Calculated properties

DD-PBE0 on HSE06 geometries predicts that Te at a substitutional site next to a F interstitial defect in Si (charge 0, spin 1/2, about C3v symmetry, nucleus: Si with 1 F at 1.72 Å, 3 Si at 2.36 Å and 1 Te at 2.90 Å, 4.5 Å from the atom with the most spin) (remark: the cell is far too small for this state; sensitive to the k-mesh) has a Voronoi atomic spin population ρ of 0.005 electrons.
rev-vdW-DF2 predicts that the band of the Zr-Cl stretch of Cl bonded to Zr (one mode per cell) at the reacting site after the step O-ZrCl3* + H2O → O-ZrCl2(OH)* + HCl (earlier: ZrCl4 binds at O-H and loses Cl as HCl) on amorphous InGaZnO4 surface with 6.9 OH groups per nm² (1.2 nm² supercell) (remark: one small patch, and a learned potential made the glass; other bonds also changed, which the equation doesn't show; the product may have lower forms) has an average length of the stretching bonds of 2.366 Å.
r2SCAN with semicore states predicts that an O atom (bonded to 3 Ga at 1.85 to 2.02 Å) in amorphous Ga2O3 (defect-free, quenched sample 8) (remark: such values missed their lab check; a learned potential made the glass) has an oxygen-17 quadrupolar coupling C_Q of 6.50 MHz.
binary-encounter-Bethe (BEB) theory on G0W0 levels//ωB97X-D3(BJ) gives gaseous GeMe3(vinyl) (name: trimethyl(vinyl)germane) (remark: not checked against measurements) an E(σ_max) for electron-impact ionization of 68 eV.
hybrid DFT (HSE06) gives Cl on O's site next to Cl on O's site in Cu2O (space group Pn-3m) (in its lowest form at each charge) (remark: the supercell may bias an open shell's anisotropy; not checked against measurements) a change in charged-state formation energy at EF = VBM, q = +1, hydrostatic ΔV/V = -1.5% of 159 meV, an E_f(ε) − E_f(0) for charge state q = +1 with EF at the VBM, biaxial strain ε = -2% in the (001) plane, most favorable orientation of 119 meV, a formation energy at -1% strain under [110] uniaxial stress relative to the unstrained crystal, charge state +1, energetically most favourable orientation, Fermi level at the valence band maximum of -19 meV and a formation energy at +1% strain under [110] uniaxial stress relative to the unstrained crystal, charge state +1, energetically most favourable orientation, Fermi level at the valence band maximum of -46 meV.
r2SCAN+rVV10 predicts that a gain peak (mostly the rock of CH3 bonded to C) in the infrared difference spectrum (after less before, reacting groups only, field normal to the surface, 20 cm-1 line width) of the step O-H* + Hf(NEt2)4 → O-Hf(NEt2)3* + HNEt2 on SiO2(101) (α-cristobalite, 4.9 single silanols/nm²) (1.6 nm² supercell) (remark: not checked against measurements; the product may have lower forms) has a per-cell gain in infrared absorption intensity, given as that of one equally tall line of 27 km/mol.
rev-vdW-DF2 predicts that an ordered monolayer of the phosphonic acid C10H6F17O3P (R-PO(OH)2 → RPO3H* + H*, R = 1H,1H,2H,2H-perfluorodecyl, H* on a surface anion) on clean α-Al2O3(1-102) surface (areal density 2.74 nm⁻², 2-molecule supercell) (remark: protons moved, so the layer isn't quite the equation's product) has a number of tail bonds in the gauche conformation of 0 per cell, a mean count of surface attachment bonds of 2 per molecule and a mean d(O_mol–Al_surf) of 1.83 Å.
HSE06 on r2SCAN geometries gives an H atom (neighbours In at 1.81 Å (which has 5 O), In at 1.92 Å (5 O); nearest O at 2.60 and 2.61 Å; H at 2.06 Å) at an O vacancy holding two H (charge 0; as two H on metals; the missing O was bonded to 4 In; nearest metals In at 2.2 Å, In at 2.2 Å, In at 2.2 Å, In at 2.4 Å and In at 3.7 Å) in amorphous In-Ga oxide (In:Ga = 3:1) (remark: such values missed their lab check, which had only other elements; a learned potential made the glass) a NQCC C_Q for ²H of 0.057 MHz and a quadrupolar asymmetry parameter ηQ of 0.49.